Computed values

r²SCAN+rVV10 predicts that Cu₂Ga₂SSe₃ (space group C2) has a magnetization M of 0.0 μB per atom. r²SCAN+U predicts that CoCr₄O₃₂P₈Sn₃ (space group Cm) (remark: the magnetic order is undecided) has a maximum magnetic moment on an individual atom of 2.96 Bohr magnetons, a magnetisation μ_0M of 0.23 T, an absolute DOS spin polarization at E_F of 100 % and an energy change from FM to the most stable non-FM ordering of -5 meV per magnetic atom. G0W0 from r²SCAN (with r²SCAN's spin-orbit coupling added) predicts that KGaTe2 (space group I4/mcm) has a calculated direct QP gap (G₀W₀+SOC) of 2.11 eV and a lowest direct bandgap relative to the fundamental bandgap (one-shot GW with spin-orbit interaction) of 0.41 eV. r2SCAN predicts that Al₈NSb₇ (space group F-43m) has a shear modulus of 27 GPa and an E of 70 GPa.